Computed values

According to r²SCAN+rVV10, RbCa2PuCl8 (space group P2/m) has a net magnetic moment μ of 0.42 μ_B/atom.
According to DFT-r2SCAN, monoclinic BaSnO3 (space group C2/c) has an energy offset between the first and second valence bands of 0.00 eV.
At the r²SCAN+U level, RbPuSn2Br8 (space group P-1) shows a VBM-referenced center of mass of the occupied Sn 5s partial DOS of -4.88 eV, a tin 5p occupation number per atom of 1.4, a bromine 4p occupation number per atom of 5.4 and a VBM-referenced center of mass of the occupied Br 4p partial DOS of -1.93 eV.
According to r²SCAN+U, NaAgCu2F8 (space group I-4) has an E_above_hull of 127 meV atom⁻¹ and a ρ of 4.61 g/cm³.
At the DFT-r2SCAN level, orthorhombic Ca3Al2P4 (space group Pnnm) shows a closest Al–P contact distance of 2.36 Å and a closest Ca–P contact distance of 2.84 Å.
According to DFT-r2SCAN, tetragonal Mg3Sb (space group I4/mmm) has a total DOS at the Fermi energy calculated with SOC of 0.30 per eV per atom.
At the DFT-r2SCAN level, CaB6 (space group Pm-3m) shows an average QTAIM atomic volume of Ca of 13.1 Å^3 and an average QTAIM atomic volume of B of 9.6 Å^3.
At the DFT-r2SCAN level, rhombohedral NaSr3TaO6 (space group R-3c) shows a shear modulus μ of 57.7 GPa, an elastic modulus of 146 GPa, a Poisson ratio (ν) of 0.26, a ρ of 5.83 g/cm³, a B of 102 GPa and a universal anisotropy of 0.10.